First-principles data

When ZnHf3P (space group Cmcm, no. 63) is calculated with DFT-PBEsol, the calculated density is 11.31 g/cm^3, the average nearest-neighbor distance is 2.543 Å, the cell length a is 3.874 Å, the b-axis length is 10.26 Å, the lattice parameter c is 9.338 Å and the average distance between Hf and its 4 nearest neighbours is 2.626 Å. We ran DFT-r2SCAN on BeMgSi2As3P (space group P1, no. 1) and found that its calculated density is 3.493 g/cm^3, its average nearest-neighbor distance is 2.303 Å, its cell length a is 5.510 Å, its b-axis length is 5.538 Å, its lattice parameter c is 6.627 Å and its average distance between As and its 4 nearest neighbours is 2.396 Å. When Ni4Nb2TaHfSi8 (space group I4mm, no. 107) is calculated with DFT-PBEsol, the calculated density is 7.597 g/cm^3, the average nearest-neighbor distance is 2.441 Å, the cell length a is 5.052 Å, the lattice parameter c is 17.21 Å, the average distance between Hf and its 12 nearest neighbours is 2.764 Å and the average distance between Ta and its 12 nearest neighbours is 2.764 Å. When spinel SnGe2N4 is calculated with DFT-r2SCAN, the calculated density is 6.881 g/cm^3, the average nearest-neighbor distance is 2.021 Å, the cell length a is 8.517 Å, the average distance between Ge and its 4 nearest neighbours is 2.015 Å and the average distance between Sn and its 4 nearest neighbours is 2.055 Å. We ran DFT-r2SCAN on Zn4Au5Ti (space group P4/mmm, no. 123) and found that its calculated density is 13.49 g/cm^3, its average nearest-neighbor distance is 2.740 Å and its average distance between Ti and its 14 nearest neighbours is 2.987 Å. We ran DFT-r2SCAN on Yb2Pd5Pt (space group I4/mmm) and found that its calculated density is 13.16 g/cm^3, its average nearest-neighbor distance is 2.876 Å, its cell length a is 5.790 Å, its lattice parameter c is 8.077 Å, its average distance between Pt and its 12 nearest neighbours is 2.882 Å and its average distance between Pd and its 12 nearest neighbours is 2.882 Å. When Sn2Sr5BaTe8 (space group Amm2, no. 38) is calculated with DFT-HSE06, the calculated density is 5.075 g/cm^3, the average nearest-neighbor distance is 3.244 Å, the cell length a is 13.37 Å, the b-axis length is 9.403 Å, the lattice parameter c is 9.543 Å and the average distance between Ba and its 6 nearest neighbours is 3.391 Å. When PtHf2Se4TeS (space group Cm, no. 8) is calculated with HSE06+D3, the calculated density is 7.795 g/cm^3, the average nearest-neighbor distance is 2.551 Å, the cell length a is 18.78 Å, the b-axis length is 3.746 Å, the lattice parameter c is 6.225 Å and the ∠(a, c) of the conventional cell is 90.95 degrees. When La4PSb2As (space group Cmmm, no. 65) is calculated with DFT-r2SCAN, the calculated density is 5.845 g/cm^3, the average nearest-neighbor distance is 3.167 Å, the cell length a is 8.990 Å, the b-axis length is 12.73 Å, the lattice parameter c is 4.495 Å and the average distance between As and its 6 nearest neighbours is 3.203 Å. When BiAu3Ca4 (space group R-3m, no. 166) is calculated with DFT-r2SCAN, the calculated density is 7.667 g/cm^3, the average nearest-neighbor distance is 3.092 Å, the cell length a is 5.098 Å, the lattice parameter c is 27.72 Å and the average distance between Au and its 8 nearest neighbours is 3.171 Å. When TiTa5 (space group P-6m2, no. 187) is calculated with DFT-r2SCAN, the calculated density is 14.49 g/cm^3, the average nearest-neighbor distance is 2.712 Å, the cell length a is 4.818 Å, the lattice parameter c is 5.430 Å, the average distance between Ti and its 11 nearest neighbours is 2.940 Å and the average distance between Ta and its 11 nearest neighbours is 2.975 Å. When NiCu3Ti12 (space group I4/mmm, no. 139) is calculated with DFT-r2SCAN, the calculated density is 5.496 g/cm^3, the average nearest-neighbor distance is 2.708 Å, the cell length a is 5.787 Å, the lattice parameter c is 14.86 Å, the average distance between Cu and its 12 nearest neighbours is 2.746 Å and the average distance between Ni and its 12 nearest neighbours is 2.732 Å. We ran DFT-r2SCAN on Ga3InY8O2 (space group Pm, no. 6) and found that its calculated density is 5.073 g/cm^3, its average nearest-neighbor distance is 2.431 Å, its cell length a is 6.440 Å, its b-axis length is 6.790 Å, its lattice parameter c is 8.446 Å and its ∠(a, c) of the conventional cell is 108.9 degrees. We ran DFT-PBEsol on Li2AgAsSeS3 (space group Cm) and found that its calculated density is 3.672 g/cm^3, its average nearest-neighbor distance is 2.300 Å, its cell length a is 7.997 Å, its b-axis length is 7.900 Å, its lattice parameter c is 6.632 Å and its ∠(a, c) of the conventional cell is 126.6 degrees. We ran DFT-r2SCAN on CoWGe (space group Pnma, no. 62) and found that its calculated density is 13.23 g/cm^3, its average nearest-neighbor distance is 2.395 Å, its cell length a is 6.176 Å, its b-axis length is 3.631 Å, its lattice parameter c is 7.059 Å and its average distance between W and its 11 nearest neighbours is 2.740 Å. When Au2Ni4ZrHf3 (space group Amm2, no. 38) is calculated with DFT-r2SCAN, the calculated density is 13.14 g/cm^3, the average nearest-neighbor distance is 2.560 Å, the cell length a is 3.281 Å, the b-axis length is 9.829 Å, the lattice parameter c is 9.841 Å and the average distance between Hf and its 6 nearest neighbours is 2.630 Å. We ran r²SCAN+D3(BJ) on Pt3SnS8 (space group P-3m1, no. 164) and found that its calculated density is 6.720 g/cm^3, its average nearest-neighbor distance is 2.406 Å, its cell length a is 7.146 Å, its lattice parameter c is 5.366 Å, its average distance between Sn and its 6 nearest neighbours is 2.545 Å and its average distance between Pt and its 6 nearest neighbours is 2.394 Å. When MgZn3Ge2Si2O12 (space group P1) is calculated with DFT-r2SCAN, the calculated density is 4.548 g/cm^3, the average nearest-neighbor distance is 1.744 Å, the cell length a is 5.266 Å, the b-axis length is 6.694 Å, the lattice parameter c is 6.721 Å and the average distance between Mg and its 6 nearest neighbours is 2.103 Å. When SrMgCuF8 (space group Cm) is calculated with DFT-PBEsol, the calculated density is 3.635 g/cm^3, the average nearest-neighbor distance is 1.927 Å, the cell length a is 9.310 Å, the b-axis length is 7.358 Å, the lattice parameter c is 4.595 Å and the ∠(a, c) of the conventional cell is 108.1 degrees. When GaPd3Sr (space group P4/nmm, no. 129) is calculated with DFT-r2SCAN, the calculated density is 8.001 g/cm^3, the average nearest-neighbor distance is 2.594 Å, the cell length a is 6.094 Å, the lattice parameter c is 5.327 Å and the average distance from Pd to the nearest atom is 2.457 Å. When RuIr3O8 (space group R-3, no. 148) is calculated with DFT-r2SCAN, the calculated density is 11.46 g/cm^3, the average nearest-neighbor distance is 1.992 Å, the cell length a is 6.911 Å, the lattice parameter c is 8.466 Å, the average distance between Ru and its 6 nearest neighbours is 1.985 Å and the average distance between Ir and its 6 nearest neighbours is 2.005 Å. We ran DFT-r2SCAN on Pt8NbTa3 (space group Immm, no. 71) and found that its calculated density is 18.79 g/cm^3, its average nearest-neighbor distance is 2.740 Å, its cell length a is 4.797 Å, its b-axis length is 8.434 Å, its lattice parameter c is 9.595 Å and its average distance between Ta and its 10 nearest neighbours is 2.777 Å. When Cu10Ni3Co3 (space group Cmmm, no. 65) is calculated with DFT-r2SCAN, the calculated density is 9.076 g/cm^3, the average nearest-neighbor distance is 2.494 Å, the cell length a is 7.202 Å, the b-axis length is 10.05 Å, the lattice parameter c is 4.997 Å and the average distance between Ni and its 12 nearest neighbours is 2.516 Å. When Sn4Sb2Te5Se3 (space group P1) is calculated with DFT-r2SCAN, the calculated density is 5.817 g/cm^3, the average nearest-neighbor distance is 2.862 Å, the cell length a is 8.405 Å, the b-axis length is 8.424 Å, the lattice parameter c is 8.475 Å and the average distance between Se and its 4 nearest neighbours is 2.952 Å. When TiTaNbHfC4 (space group P-1, no. 2) is calculated with DFT-r2SCAN, the calculated density is 10.13 g/cm^3, the average nearest-neighbor distance is 2.220 Å, the cell length a is 5.484 Å, the b-axis length is 6.334 Å, the lattice parameter c is 6.334 Å and the average distance between Ti and its 6 nearest neighbours is 2.214 Å. We ran DFT-PBEsol on Mn3ZrHfGe4 (space group Fmm2, no. 42) and found that its calculated density is 8.978 g/cm^3, its average nearest-neighbor distance is 2.522 Å, its cell length a is 5.077 Å, its b-axis length is 8.814 Å, its lattice parameter c is 11.99 Å and its average distance between Hf and its 15 nearest neighbours is 2.972 Å. When Ga4In8Sb5P7 (space group C2, no. 5) is calculated with DFT-r2SCAN, the calculated density is 5.118 g/cm^3, the average nearest-neighbor distance is 2.548 Å, the cell length a is 8.478 Å, the b-axis length is 36.27 Å, the lattice parameter c is 6.016 Å and the ∠(a, c) of the conventional cell is 134.8 degrees. We ran DFT-r2SCAN on CuRhAl3 (space group P3m1) and found that its calculated density is 5.468 g/cm^3, its average nearest-neighbor distance is 2.477 Å, its average distance between Cu and its 11 nearest neighbours is 2.642 Å and its average distance between Rh and its 11 nearest neighbours is 2.612 Å. When GaZn3Mo2Ta4 (space group Amm2, no. 38) is calculated with DFT-r2SCAN (remark: doubtful), the calculated density is 12.44 g/cm^3 and the average nearest-neighbor distance is 2.503 Å. When GaAlS3 (space group Cc, no. 9) is calculated with DFT-r2SCAN, the calculated density is 2.654 g/cm^3, the average nearest-neighbor distance is 2.238 Å, the cell length a is 9.550 Å, the b-axis length is 9.538 Å, the lattice parameter c is 7.123 Å and the ∠(a, c) of the conventional cell is 131.9 degrees. When Ga4Al2Pd3Ru3 (space group C2/m, no. 12) is calculated with DFT-r2SCAN, the calculated density is 9.557 g/cm^3, the average nearest-neighbor distance is 2.583 Å, the cell length a is 12.94 Å, the b-axis length is 4.313 Å, the lattice parameter c is 5.948 Å and the ∠(a, c) of the conventional cell is 90.05 degrees. We ran DFT-r2SCAN on Ta6Ag3Au (space group Amm2) and found that its calculated density is 15.22 g/cm^3, its average nearest-neighbor distance is 2.810 Å, its cell length a is 4.760 Å, its b-axis length is 4.759 Å, its lattice parameter c is 15.47 Å and its average distance between Ag and its 14 nearest neighbours is 3.028 Å.